DFT results

Formula, Symmetry, System, measured, Functional, Result
Ca4Mg2NaS8Sc, "C2/m, monoclinic", -, -, r²SCAN, magnetic moment 0.0 Bohr magnetons per atom
BeS (beryllium sulphide), "P21, monoclinic", (001) surface, -, r²SCAN, specific surface energy 0.7 J/m^2
ordered Na0.5Li0.5ScTe2, "P-3m1, trigonal", -, -, r²SCAN+rVV10, shear modulus of elasticity 25 GPa; modulus of elasticity 62 GPa
NaOH (caustic soda), "P4/nmm, tetragonal", -, "NaOH (Cmcm): formation enthalpy = -425.8 kJ/mol, or -1.471 eV/atom (298 K)", r²SCAN+rVV10, E_form -1.4 eV per atom
LiSiO(OH)3, Pc, -, -, r²SCAN+D4, E_form -1.9 eV per atom
In7O32PdSV7, "P1, triclinic", -, -, r²SCANh, E_form -2.1 eV per atom
ZrSb2 (zirconium diantimonide), "I4/mcm, tetragonal", (101) surface, -, GGA-PBEsol, work function Φ 4.6 eV
BaLaZn3, "Cmcm, orthorhombic", -, -, r²SCAN+rVV10, compression modulus 22 GPa
Ac3GeLiTe3, "I4132, cubic", -, -, r²SCAN+rVV10, E_form -1.5 eV per atom
Cu3Sn (111) surface, "Pm-3m, cubic", -, -, the study of adsorption in HSE06+D4 (starting from r²SCAN's structures), adsorption energy ΔE_S calculated with HSE06+D4 -0.90 eV
MoO3 (molybdic oxide), "P63/m, hexagonal", (10-10) surface, -, r²SCAN+U, specific surface energy 0.2 J/m^2
SnTe36Zn35, "P3m1, trigonal", -, -, r²SCAN+rVV10, density 5.67 g/cm^3; ΔE vs. competing phases 26 meV atom⁻¹; cohesive energy 2.60 eV per atom
Lu2NiSb2, P-4m2, interstitial H, -, r²SCAN, H binding energy (one added atom) -0.39 eV; V(host + one H atom) − V(host) 0.3 Å³; M_tot(host cell + one H atom) − M_tot(host cell) 0.00 Bohr magnetons
Ca3Si2Te6 (0001) surface, "P-31c, trigonal", -, -, r²SCAN, specific surface energy 0.3 J/m^2
NiZn3 (111) surface, "Pm-3m, cubic", -, -, r²SCAN, adsorption energy of intact H2S (r²SCAN) -0.12 eV
O11S4, "P1, triclinic", -, -, r²SCAN, E_form -1.1 eV per atom
F6O2RuV, "Amm2, orthorhombic", -, -, r²SCAN+rVV10, largest atomic magnetic moment 1.42 Bohr magnetons; net magnetization 0.00 T; energy gain of the FM state over the most stable alternative spin configuration -56 meV per magnetic atom
ordered Ba0.75Ca0.25O, "R-3m, rhombohedral", -, -, HSE, calculated bandgap energy 3.5 eV
Ba6MgNi2O18W3, "I4/mmm, tetragonal", face: (0 0 1), -, r²SCAN, η_OER 0.82 V; ΔG_O* − ΔG_OH* 2.05 eV; Gibbs free energy of OH adsorption 0.40 eV
RbNaBa5Sc4Sn4, I4mm, -, -, r²SCAN+rVV10, density 4.09 g/cm^3; ΔE vs. competing phases 56 meV atom⁻¹; cohesive energy 3.47 eV per atom; density of states at the Fermi level 0.51 per eV per atom
BiIn3(BO3)4, R-3c, -, -, r²SCAN, shear modulus of elasticity 64 GPa; modulus of elasticity 169 GPa
Mg2Ta2W3N8, Cmcm, -, -, r²SCAN, magnetic moment 0.0 Bohr magnetons per atom
rhombohedral perovskite AlBiO3, -, -, -, GGA-PBEsol, shear modulus of elasticity 79 GPa; modulus of elasticity 200 GPa
ZnIn2(P2S6)2, P2/c, -, -, r²SCAN+rVV10, density 3.22 g/cm^3; ΔE vs. competing phases 1 meV atom⁻¹; cohesive energy 3.56 eV per atom